At the DFT (PBEsol) level, the (110) surface of PdIn in P213 shows a γ_surf of 1.23 J m⁻².

According to r2SCAN+rVV10, the (100) face of orthorhombic Mg2(BO3)(OH) in Pna21, #33 has a γ_surf of 1.22 J m⁻².

According to r2SCAN meta-GGA, a cubic Ta4H3(110) slab in I-43d, #220 has a γ_surf of 2.09 J m⁻².

At the r2SCAN+rVV10 level, a monoclinic Fr2Nd2MgCdPo6(101) slab in P21/m, #11 shows a γ_surf of 0.34 J m⁻².

At the r2SCAN meta-GGA level, a tetragonal ZrFe3Co8Al4(001) slab in P4/mmm, #123 shows a γ_surf of 2.39 J m⁻².

At the r2SCAN+rVV10 level, a trigonal Sr2AgCdSnBi(0001) slab in P3m1, #156 shows a γ_surf of 0.89 J m⁻².

According to r2SCAN meta-GGA, a triclinic Rb3K4Mg8Ga8(NO)F48·H2O(-111) slab in P1, #1 has a γ_surf of 0.55 J m⁻².

At the r2SCAN+rVV10 level, a monoclinic SbB3O6(20-1) slab in C2, #5 (remark: may be polar) shows a γ_surf of 1.05 J m⁻².

According to r2SCAN meta-GGA, a triclinic Li3BP2O8(1-10) slab in P-1, #2 has a γ_surf of 0.57 J m⁻².

At the r2SCAN meta-GGA level, the (100) surface of Cs2CuNbS4 in Imm2 shows a γ_surf of 0.22 J m⁻².

According to DFT (PBEsol), the (010) surface of LiFe2Mo3N6 in Cmcm has a γ_surf of 2.35 J m⁻².

At the r2SCAN meta-GGA level, the (121) surface of Ba4TaV3O12 in Immm shows a γ_surf of 1.00 J m⁻².

At the r2SCAN meta-GGA level, a NbO-type molybdenum mononitride(211) slab shows a γ_surf of 1.93 J m⁻².

At the r2SCAN+rVV10 level, the (110) surface of Au3TaSe4 in P-43m shows a γ_surf of 0.55 J m⁻².

According to r2SCAN meta-GGA, the (111) face of linzhiite (iron disilicide) has a γ_surf of 1.94 J m⁻².

At the r2SCAN meta-GGA level, the (001) surface of Mn2O(PO4) in C2/c shows a γ_surf of 0.78 J m⁻².

At the r2SCAN+rVV10 level, the (101) surface of chalcopyrite AgInS2 in I-42d shows a γ_surf of 0.55 J m⁻².

At the r2SCAN meta-GGA level, a NiAs-type IrSn(11-20) slab shows a γ_surf of 1.59 J m⁻².

According to r2SCAN meta-GGA, a rhombohedral KLaVWO6(10-14) slab in R-3, #148 has a γ_surf of 1.18 J m⁻².

At the r2SCAN meta-GGA level, a tetragonal ScCoPdSn(001) slab in P4/nmm, #129 shows a γ_surf of 1.45 J m⁻².

According to r2SCAN meta-GGA, the (210) surface of CoS2 in Pa-3 has a γ_surf of 0.90 J m⁻².

At the r2SCAN meta-GGA level, a cubic MoSi(210) slab in Pm-3m, #221 shows a γ_surf of 1.52 J m⁻².

According to r2SCAN+U, a nickel(II) orthosilicate spinel(210) slab (remark: may be polar) has a γ_surf of 1.86 J m⁻².

According to r2SCAN+rVV10, a tetragonal Sc4As3(111) slab in P4/nmm, #129 has a γ_surf of 1.06 J m⁻².

At the DFT (PBEsol) level, a hexagonal NbWFe4(20-23) slab in P63mc, #186 shows a γ_surf of 3.50 J m⁻².

At the r2SCAN+rVV10 level, a trigonal Rb2KI2(01-11) slab in P3m1, #156 shows a γ_surf of 0.18 J m⁻².

According to r2SCAN meta-GGA, an orthorhombic CsAgBr2(131) slab in Cmcm, #63 has a γ_surf of 0.15 J m⁻².

According to r2SCAN meta-GGA, the (10-13) surface of Y2BiSe in P63/mmc has a γ_surf of 0.84 J m⁻².

At the r2SCAN meta-GGA level, a cubic SrMn3O4(110) slab in P-43m, #215 shows a γ_surf of 0.59 J m⁻².

At the r2SCAN meta-GGA level, the (210) face of stishovite (silicon dioxide) in P42/mnm, #136 shows a γ_surf of 1.68 J m⁻². In experiments on SiO2 (amorphous), the mean surface energy is 0.259 J/m² (296 K, surface enthalpy, dried precipitated silica gel, heat of solution calorimetry).

According to r2SCAN meta-GGA, a cubic Nb6NiCu(201) slab in Pm-3, #200 has a γ_surf of 2.47 J m⁻².

According to r2SCAN meta-GGA, a monoclinic LaRuH6(12-1) slab in P2/c, #13 has a γ_surf of 0.07 J m⁻².